Compound; Case; Functional; Remark; Estimated asymptotic outward kinetic energy of SiHCl2 for an initial recoil energy of 4.954 eV [eV]; Estimated asymptotic outward kinetic energy of SiHCl2 for an initial recoil energy of 5.226 eV [eV]; Estimated asymptotic outward kinetic energy of SiHCl2 for an initial recoil energy of 5.513 eV [eV]
hydrogen-terminated silicon (111) surface (one H per topmost atom) after uptake of 5.2 HCl per square nanometer; recoil ejection of SiHCl2 from the surface, surface-normal impulse toward the vacuum on all of SiHCl2, linked to the slab by 1 Si–Si bond, its Si located 2.82 Å below the uppermost atom, 1.15 nm² cell at 0 K; r2SCAN molecular dynamics; not checked against measurements; 0.07; 0.24; 0.54